Simulation summary

Task: estimate the DFT (r2SCAN) result for the (11-20) surface plane of ScMoO2 in R-3m (9.1 Å film) (remark: doubtful: a missing or small moment may come from starting with too little spin, or none).
Answer: work function Φ 2.52 eV

Task: estimate the DFT (r2SCAN) result for the (10-10) surface plane of Cu3Al in P6_3/mmc (8.9 Å film) (remark: doubtful).
Answer: work function Φ 4.56 eV

Task: estimate the DFT (PBEsol) result for a (110) film of BaCd (about 9 Å thick).
Answer: work function Φ 2.59 eV

Task: estimate the hybrid DFT (HSE06) result for the (010) surface of In4GaTe5 in Immm (9.2 Å film).
Answer: work function Φ 4.59 eV

Task: estimate the DFT (PBEsol) result for the (110) surface of HfZrAg2 in P4mm (7.3 Å film).
Answer: work function Φ 4.20 eV

Q: What does DFT (r2SCAN) give for the (11-20) surface of LaFe2Si in R-3m (4.0 Å film)?
A: The work function Φ is 3.58 eV.

Task: estimate the DFT (r2SCAN) result for the (110) surface of Ca4Au5In in P4/mmm (10.1 Å film).
Answer: work function Φ 3.03 eV

Q: What does hybrid DFT (HSE06) give for the (311) surface plane of Ag (12.2 Å film)?
A: The work function Φ is 4.09 eV.
When Ag (Fm-3m) is measured, the work function is 4.52 eV.